Simulation summary

r2SCAN meta-GGA run on LaBiAl2O6 [I-42m], +1.2% biaxial strain in the (001) plane finished: strain-induced change in total energy = 2.976 meV/atom, average in-plane normal stress (+ tensile, − compressive) = 3.854 GPa
PET-MAD-S 1.6 (machine-learned potential) run on ordered Cd0.5Zn0.5Cl2 [I-4], -1.5% biaxial strain in the (100) plane finished: strain-induced change in total energy = 0.551 meV/atom, average in-plane normal stress (+ tensile, − compressive) = -0.221 GPa
DFT-LDA run on ordered Zr0.5Ti0.5Se2 [P2/m], +3% biaxial strain in the (100) plane, other dimensions held finished: strain-induced change in total energy = 17.17 meV/atom, average in-plane normal stress (+ tensile, − compressive) = 3.968 GPa
vdW-DF2 run on selenium [P3_121], +2% biaxial strain in the (0001) plane, other dimensions held finished: strain-induced change in total energy = 2.277 meV/atom, average in-plane normal stress (+ tensile, − compressive) = 0.557 GPa
SevenNet-l3i5 (machine-learned potential) run on RhAg2Cu2Al5 [Cm], +4.5% shear strain between [001] and [010] finished: strain-induced change in total energy = 1.915 meV/atom, stress in shear = 0.825 GPa
Buckingham (force field) run on titanium dioxide(B), -1.5% biaxial strain in the (001) plane finished: strain-induced change in total energy = 6.734 meV/atom, average in-plane normal stress (+ tensile, − compressive) = -6.206 GPa
PET-OMat-S+D3(BJ) (machine-learned potential) run on Ti3SiO8 [C2/m], +2% biaxial strain in the (001) plane, other dimensions held finished: strain-induced change in total energy = 12.91 meV/atom, average in-plane normal stress (+ tensile, − compressive) = 10.15 GPa
PET-OMat-S (machine-learned potential) run on rock-salt holmium arsenide, +3% biaxial strain in the (110) plane, other dimensions held (remark: not the ground state) finished: strain-induced change in total energy = 23.10 meV/atom, average in-plane normal stress (+ tensile, − compressive) = 4.776 GPa
PET-MAD-S 1.6 (machine-learned potential) run on ordered Hf0.5Zr0.5NbO4 [Amm2], -1% biaxial strain in the (001) plane finished: strain-induced change in total energy = 3.901 meV/atom, average in-plane normal stress (+ tensile, − compressive) = -5.851 GPa
SevenNet-0 (machine-learned potential) run on ordered Hf0.5Zr0.5O2 [P-4m2], +1.5% biaxial strain in the (001) plane finished: strain-induced change in total energy = 8.439 meV/atom, average in-plane normal stress (+ tensile, − compressive) = 7.760 GPa
PET-OMat-S (machine-learned potential) run on ordered Hf0.25Zr0.5Ti0.25O2 [C222], -1% biaxial strain in the (001) plane finished: strain-induced change in total energy = 1.606 meV/atom, average in-plane normal stress (+ tensile, − compressive) = -1.835 GPa
MACE-MPA-0 (machine-learned potential) run on IrPtSi2 [P2_1/m], -1% biaxial strain in the (010) plane finished: strain-induced change in total energy = 2.759 meV/atom, average in-plane normal stress (+ tensile, − compressive) = -2.981 GPa